Calculated properties

Calculations on a surface Ti atom (bonded to H and 5 N; 0.1 Å above the adsorbate-free surface's top heavy atom) beside the adsorbed product of the step N2H4 → NHNH2* + H* (N2H4 dissociates at a bond to H) on bare TiN(100) (coverage 0.86 per nm²) with PBEsol ΔSCF on r²SCAN+rVV10 geometries (remark: its lab check passed, but had no case like this; the program warned about the relaxation's electronic state; the product may have lower forms) yield a Ti 2p3/2 core-level shift with respect to the substrate line of 0.15 eV.

Calculations on the reaction Si-N + HCl → Si-Cl + H-N of one molecule with one Si-N bond in non-crystalline Si4O5N2 (final state for a typical Si–N bond (1.71 Å), Si coordinated by 1 O and 3 N, leaving N coordinated by 3 Si, angles to the bond 113° and 119°) with r²SCAN+rVV10 (remark: a learned potential made the glass; the attacked bond doesn't fully break) yield a partial charge of the attacked silicon from Bader analysis of 3.08 e, a q_Bader(leaving N) of -2.07 e, a Bader charge on the Cl atom of the molecule of -0.74 e and a net atomic charge of the transferred H from Bader analysis of 0.50 e.

With HSE06, we obtain for an O vacancy near the interface of Al2O3/SiO2 on the Si(001) substrate (Si(001)/a-SiO2, lower interface (#4), 0.9 Å into the SiO2, bonded to 2 Si) (remark: one site in one model; one charge is only metastable; includes a wider rearrangement of the stack; not converged with the cell's size; this method missed its lab check) a Fermi energy relative to the Si VBM at which charge states +1 and 0 are equally stable of -1.90 eV, a CTL (+1/0) depth below the Si CBM of 3.02 eV, an E(+1/0) − EV, with EV of amorphous Al2O3 of 1.27 eV, an Ec − E(+1/0), amorphous Al2O3 of 4.17 eV, an E(+1/0) − EV, with EV of amorphous SiO2 of 1.76 eV and an Ec − E(+1/0), amorphous SiO2 of 5.71 eV.

With r²SCAN on HSE06 geometries, we obtain for the Mg_Al-N_O associate in corundum (Al2O3) (charge -1, spin 1/2, about C1 symmetry, nucleus: Al with 1 N at 1.88 Å and 5 O at 1.88 to 1.97 Å, 1.88 Å from the atom with the most spin) an e²qQ/h of ²⁷Al of -5.82 MHz and a Voronoi spin population of the atom of 0.001 electrons.

Calculations on gaseous NH (name: imidogen) with binary-encounter-Bethe (BEB) theory on Hartree-Fock orbitals with an ωB97M-V threshold (remark: this method missed its lab check) yield a peak total electron-impact ionisation cross-section of 2.10 Å².

With optB88-vdW on rev-vdW-DF2 geometries, we obtain for an ordered monolayer of the phosphonic acid C11H26NO3P (R-PO(OH)2 → RPO3H* + ½ H2, R = 11-aminoundecyl) on pristine Al(111) (4.84 × 10¹⁴ molecules/cm², 1 per cell) (remark: not checked against measurements; noisy by about 0.05 eV) a substrate workfunction (WF) before SAM deposition of 4.26 eV.

Calculations on the surface reaction Si3H8_ad → SiH3SiH2SiH2_ad + H_ad on Si-terminated Mo3Si(110) in the presence of 8.9 coadsorbed Cl per nm² (lateral cell area: 1.35 nm²) with harmonic transition-state theory on optB88-vdW//rev-vdW-DF2 (remark: the same calculation in rev-vdW-DF2 missed its lab check on clean surfaces' barriers; the barrier may be too high, as the path starts above the reactants' lowest state; the saddle has no imaginary mode on a rigid slab; the layer rearranges into a higher form than its reference, and a lower one may exist; the barrier may be too low, as DFT didn't follow the whole path) yield a log10(kf/s⁻¹) at 200 °C of -7.4, a log10(kf/s⁻¹) at 300 °C of -4.2, a log10(kf/s⁻¹) at 400 °C of -2.0 and a log10 of the reactive uptake coefficient at 300 °C, excluding site blocking by the layer of -16.7.

With HSE06 on r²SCAN geometries, we obtain for a Zn atom (bonded to 4 O at 1.92 to 2.22 Å) in amorphous In-Zn oxide (In:Zn = 5:1) (defect-free, quenched sample 5) (remark: such values missed their lab check; a learned potential made the glass) a ⁶⁷Zn C_Q of 28.1 MHz.

Calculations on a lone Ir adatom at a square-microfaceted A step on Os(0001) with r²SCAN+rVV10 (remark: this method missed its lab check on metal adatoms) yield an E_ads at the step foot (vs. free atom, negative = bound) of -7.915 eV.

With HSE06 on r²SCAN geometries, we obtain for a Zn atom (bonded to 4 O; to 3 O without the defect; 2.40 Å from the defect) at interstitial H (charge -1; as a hydroxyl; nearest metals Zn at 2.4 Å, Zn at 2.4 Å, Ga at 2.8 Å, In at 2.9 Å and Ga at 3.0 Å) in In-Ga-Zn oxide (amorphous, 2:1:1 metal atomic ratio) (remark: such values missed their lab check; a learned potential made the glass; it may ionize in a larger cell; metals trap two of the electrons, and in HSE06 such forms are almost never as stable as charge +1; the sign means little, as η is near 1) a ⁶⁷Zn C_Q of 26.2 MHz.

With PBEsol, we obtain for a perfect crystal of CsCl-type NiAl (pulled normal to (112) at 0 K with the lateral lattice held and no shear, in its smallest cell, which allows no slip, tension positive) a σnn(ε = 18%) of 26.7 GPa, a σnn(ε = 21%) of 27.6 GPa, a σnn(ε = 24%) of 28.0 GPa, a σnn(ε = 27%) of 28.0 GPa, a σnn(ε = 27.75%) of 28.0 GPa and a σnn(ε = 28.5%) of 27.9 GPa.

With DD-PBE0 on HSE06 geometries, we obtain for Mo on In's site next to interstitial F in bixbyite In2O3 [Ia-3] (charge +1, spin 1/2, on the In site with 6 O at a mean 2.19 Å, about C1 symmetry, nucleus: In with 6 O at 2.13 to 2.22 Å, 3.42 Å from the atom with the most spin) an indium-115 quadrupole coupling constant eQV_zz/h of 191 MHz and a Voronoi spin population of the atom of 0.005 electrons.

With ωB97M-V//ωB97X-D3(BJ), we obtain for the reactant complex of the gas-phase ligand exchange InCl3 + Ga(CH3)3 → In(CH3)Cl2 + Ga(CH3)2Cl (singlet) (remark: not checked against measurements) a relative enthalpy at 298 K (vs. separated reactants) of -42.4 kJ mol⁻¹.

With r²SCAN ΔSCF on r²SCAN+rVV10 geometries, we obtain for an O atom (bonded to C and Si, and to Ni of the surface) of intact adsorbed Si(OEt)4 on bare NiSi(010), in the setting Pnma, whose b is the shortest axis (coverage 0.44 per nm²) (remark: not checked against measurements; the thin slab distorts; the surface is metastable, as it has a lower form) a core-level O 1s binding-energy shift (relative to O bonded to C and Si in gaseous Si(OEt)4, after adding the adsorbate-free surface's work function) of 0.56 eV, an initial-state part of the O 1s shift (relative to O bonded to C and Si in gaseous Si(OEt)4, after adding the adsorbate-free surface's work function) of 2.66 eV and a final-state (screening) part of the O 1s shift (relative to O bonded to C and Si in gaseous Si(OEt)4, after adding the adsorbate-free surface's work function) of -2.10 eV.

With r2SCAN, we obtain for a Ge3≡Ge• dangling bond near the GeO2/Ge(001) interface (1.5 Å into the Ge from interface 2, total charge 0, reaction: Ge• + HF → Ge-F + H) (remark: one path at one site in one model; the released atom ends up bonded, not free; not checked against measurements) a forward barrier height of 1.56 eV, a reverse activation energy of 0.48 eV and a ΔE_rxn of 1.09 eV.

Calculations on the etch step (*Ge)2(*GeBr)GeBr + HF(g) → (*Ge)2(*GeBr)GeF + HBr(g) (HF replacing Br) on Ge(100)-(2×1), with one Br on each dimer atom (1.28 nm² cell) with rev-vdW-DF2//r²SCAN+rVV10 (remark: r2SCAN+rVV10 missed its lab check on barriers) yield a barrier height ΔE‡ above the adsorbed pre-reaction complex of 1.02 eV, a barrier height relative to the separated reactants of 0.80 eV, a reverse barrier from the adsorbed products of 0.49 eV and a largest forward energy span between any two states of the reaction profile, including desorption of 1.02 eV.

Calculations on interstitial O at the Σ17 (1 -5 5)/(-7 -1 1) asymmetric grain boundary (61.9°) in fluorite CoSi2 (site 11 of 77, sorted from most to least stable with an ML potential, 0.99 solute atoms nm⁻²) with RPBE (remark: not checked against measurements; may depend on the cell's size) yield a segregation energy (segregated site minus most favorable site in bulk CoSi2) of -0.46 eV.

With r²SCAN ΔSCF, we obtain for the Pd_Ga defect in beta-Ga2O3 (charge +1, on the Ga site with 6 O at 1.94 to 2.07 Å, atom: O with 2 Ga at 1.86 to 1.97 Å and 1 Pd at 1.99 Å, 2.0 Å from the defect) (remark: such values missed their lab check) an O 1s core-level shift relative to the same site in the perfect crystal of 0.59 eV, an O 1s core-level binding energy shift relative to the average over O sites in the perfect crystal of 0.37 eV, an initial-state contribution to the O 1s core-level shift relative to the same site in the perfect crystal of 1.13 eV and a screening contribution to the O 1s binding-energy shift with respect to the corresponding site in the pristine crystal of -0.54 eV.

Calculations on an O atom (bonded to 2 Ga and 1 Zn; 2.51 Å from the defect) at an O vacancy holding two H (charge 0; as two H on metals; the missing O was bonded to 1 In, 2 Ga and 1 Zn; nearest metals Ga at 2.0 Å, Ga at 2.2 Å, In at 2.3 Å, Zn at 2.8 Å and Ga at 3.4 Å) in In-Ga-Zn oxide (amorphous, 2:3:1 metal atomic ratio) with r2SCAN (remark: not checked against measurements; a learned potential made the glass; with the core hole its sign may differ) yield an initial-state contribution to the O 1s binding energy shift from the average over O atoms in the defect-free film of -0.21 eV and an initial-state O 1s core-level binding energy shift relative to the same atom in the defect-free structure of -0.31 eV.

Calculations on a Si vacancy near the Al2O3/4H-SiC(0001) interface (depth 5.9 Å in 4H-SiC from interface 1, Si-face (0001) 4H-SiC/Al2O3, 4-fold C-coordinated site) with HSE06 (remark: one site in one model; the defect moves or rebonds away from this site) yield a net spin polarization N↑ − N↓ in charge state 0 of 2 μB, a closest C–C distance across the vacancy at charge 0 of 1.56 Å and a Hirshfeld spin population of the most spin-polarized atom, C, charge state 0 of 0.48 μB.

Calculations on Ir(CH2CHCH2)(CO)2* → Ir(CO)2* + CH2CHCH2* on Ir(100) with harmonic transition-state theory on r²SCAN+rVV10//rev-vdW-DF2 (remark: the same calculation in rev-vdW-DF2 missed its lab check on barriers) yield a log10(kf/s⁻¹) at 200 °C of 13.0, a log10(kf/s⁻¹) at 300 °C of 13.0, a log10(kf/s⁻¹) at 400 °C of 13.0 and a log10 kb (s⁻¹ per site, unit coverages) at 300 °C of 9.6.

With one-shot HSE06 on r²SCAN+rVV10 orbitals and geometries, we obtain for a freestanding (100)-oriented Hf0.5Zr0.5O2 thin film 6 cation layers thick, cut from the ferroelectric orthorhombic Pca2_1 phase (polar axis c, Hf and Zr in alternating planes, 1×2 cell, bare, doped with 1 Mg for Hf and 1 O vacancy per 51 Å² cell, dopants in the second cation layer at the face with the lower vacuum level before doping) (remark: the same calculation in r2SCAN+rVV10 missed its lab check; the doped film is only metastable with the dopants in the middle; includes a rearrangement of a face with the dopants in the middle) a magnesium segregation energy relative to the mid-slab position, negative values favorable of -0.718 eV per Mg.

With B2GP-PLYP-D3(BJ)//ωB97X-D3(BJ), we obtain for the gas-phase ion-pair formation e⁻ + CrO2(OEt)2 → CrO(OEt)2⁺ + O⁻ + e⁻ (remark: not checked against measurements; the double hybrid and the other functionals disagree; spin-contaminated) a thermodynamic energy threshold E_thr at 0 K of 13.22 eV.

With transition-state theory with Eckart tunneling on PW6B95-D3(BJ)//ωB97X-D3(BJ), we obtain for the gas-phase insertion pathway from Ti(CH3)Cl3 + SiF2 to Ti(SiClF2)(CH3)Cl2 (remark: the same calculation in ωB97M-V missed its lab check on rates; overstated, as the saddle lies below the reactants; may be far slower at low pressure) a log10 of the bimolecular rate constant in cm³/(molecule·s) at 100 °C (high-pressure limit) of -14.0, a log10 of the bimolecular rate constant in cm³/(molecule·s) at 200 °C (high-pressure limit) of -14.2, a log10 of the bimolecular rate constant in cm³/(molecule·s) at 300 °C (high-pressure limit) of -14.2 and a log10 of the bimolecular rate constant in cm³/(molecule·s) at 400 °C (high-pressure limit) of -14.3.